crystal  symmetry  case  theory  remark  result
PdAgO2  C2/m  (100) surface, 5.7 Å film  WC  -  conduction band minimum below the vacuum level 3.8 eV
VMo3  Fm-3m  chromium dopant on a vanadium site (Cr_V), 1 in 8  HISS  -  density of states N(E) averaged over approximately EF ± 0.4 eV 0.389 states/eV per atom
3R-lithium titanium disulfide  R-3m  neutral titanium-site vacancy (VTi), 52-atom cell  PBEsol  -  density of states N(E) averaged over approximately EF ± 0.4 eV 0.415 states/eV per atom
strontium molybdate (0 0 1) surface  P2_1/c  3.5 Å film  HISS  -  computed minimum direct band gap 6.777 eV
Ga4N3P  R3m  (11-20) surface, 8.3 Å film  BEEF-vdW  doubtful: it includes the strain energy of another functional's geometry  E_surf 0.8 J m⁻²
MgCd8  I4/mmm  -  vdW-DF3-opt2  -  density of states N(E) averaged over approximately EF ± 0.4 eV 0.357 states/eV per atom
Rh2Pt (0001) surface  P-3m1  13.2 Å film  HSE06  -  vacuum work function 5.1 eV
Cu3Sn (11-20) surface  P6_3/mmc  8.2 Å film  HSE06  doubtful: it includes the strain energy of another functional's geometry  E_surf 1.2 J m⁻²
NbRuGe  P-6m2  neutral Ru-on-Ge antisite, 36-atom cell, from the pure elements  r2SCAN+D3(BJ)-ATM  doubtful  defect formation energy 2.0 eV
D019 Ti3Sn  P63/mmc  Bi substituting for Sn, 1 in 6  HSE06  doubtful: it includes the strain energy of another functional's geometry  substitutional energy 0.8 eV
iron(II) niobate (0 1 0) surface  C2/m  3.7 Å film  r2SCAN+rVV10  -  net magnetic moment μ 0.4 Bohr magnetons per atom
Hf3CN2  P4/mmm  neutral nitrogen-site vacancy (VN) (site 3 of 3), 48-atom cell  r2SCAN+SOC  -  density of states N(E) averaged over approximately EF ± 0.4 eV 0.232 states/eV per atom
Ba2MgP2  Cmc2_1  -  HSE06  -  unit-cell parameter a 4.470 angstrom; lattice constant b 16.94 angstrom; c-axis lattice parameter 8.036 angstrom; crystal density 3.940 g/cm³; avg. NN distance rNN 2.851 angstrom; smallest interatomic separation 2.628 angstrom
Sr4Cu4Sc3AlN4  I4mm  -  r2SCAN  -  crystal density 4.449 g/cm³; avg. NN distance rNN 2.217 angstrom; unit-cell parameter a 5.488 angstrom; c-axis lattice parameter 20.39 angstrom; mean nearest-neighbour (NN) separation for aluminum 1.793 angstrom; mean nearest-neighbour (NN) separation for scandium 1.931 angstrom
Ga6N3P2As  Pm  zinc dopant on a gallium site (ZnGa) (site 4 of 6), 1 in 12  PBEsol  -  density of states N(E) averaged over approximately EF ± 0.4 eV 0.076 states/eV per atom
YScZr6Cu4  I4mm  -  HSE06  -  compression modulus 93 GPa
Ti4V3C2N5  P-1  neutral vanadium-site vacancy (v_V) (next to 2 C and 4 N), 28-atom cell, from the pure elements  PBEsol  -  defect formation energy 3.1 eV
Sc7Cl12  R-3  yttrium dopant on a scandium site (YSc) (6-fold site), 1 in 14  r2SCAN+SOC  -  substitutional energy -0.2 eV
Pt5Ni (0 1 0) surface  Cmmm  17.4 Å film  PBEsol  -  vacuum work function 5.7 eV
GeCr2VS6  R3  -  PBEsol+DMFT  -  largest lasting magnetic moment of any d shell in the paramagnetic regime 2.980 μ_B; max. d-shell μ_inst 3.238 μ_B
SnSbTe3  P2_1/m  -  LDA  -  density of states N(E) averaged over approximately EF ± 0.2 eV 0.471 states/eV per atom
aluminum monosulfide  Fm-3m  -  r2SCAN  -  unit-cell parameter a 5.151 angstrom; crystal density 2.869 g/cm³; avg. NN distance rNN 2.576 angstrom; S–neighbour distance averaged over the 6 closest atoms 2.576 angstrom
Sr2OTe (1 1 0) surface  Cmcm  8.1 Å film  MS-B86bl  -  conduction band minimum below the vacuum level 1.5 eV
Y2Pd2Au (1 0 0) surface  P4/mbm  14.8 Å film  rMS-RPBEl  -  computed VBM–CBM gap 0.0 eV
LaCuCoP2 (1 0 0) surface  I-4m2  5.9 Å film  HSE06  doubtful: it includes the strain energy of another functional's geometry  E_surf 1.1 J m⁻²
FePO4  P-1  neutral O vacancy (site 3 of 4), 36-atom cell  PBEsol  -  total spin magnetic moment of the cell 0.000 μ_B; largest local spin magnetic moment μ_spin 3.782 μ_B
Au5Cu3Ni  Fmm2  -  PBEsol  -  E_form 0.0 eV/atom
SnGe2SiSe7S  P1  -  r2SCAN  -  ΘD (elastic) 186.0 K
Bi2STeI2  -  neutral sulfur-on-tellurium antisite (STe) in a sheet, 36-atom cell, from the pure elements  PET-OMat-S (machine-learned potential)  -  defect formation energy -0.2 eV
TiCo5  Cmmm  (100) surface, 7.0 Å film  r2SCAN  doubtful  computed VBM–CBM gap 0.0 eV
Fe4Pt5  I4/mmm  -  r2SCAN+rVV10  doubtful: it includes the strain energy of another functional's geometry  E_form -0.2 eV/atom
LiInSi2O6  C2/c  tin dopant on an indium site (SnIn), 1 in 4  r2SCAN  -  unit-cell parameter a 9.866 angstrom; lattice constant b 9.171 angstrom; c-axis lattice parameter 5.403 angstrom; average nearest-neighbor distance at the 6-coordinate dopant site 2.247 angstrom; relative change in volume per atom 1.469 %